Computed values

Ni3AgSn3 (Cm) | HSE12s | electronic density of states near the Fermi level (within about 0.2 eV) 0.352 states/eV per atom
Ti5Zn2Al (I4/mmm) | LDA | electronic density of states near the Fermi level (within about 0.2 eV) 1.069 states/eV per atom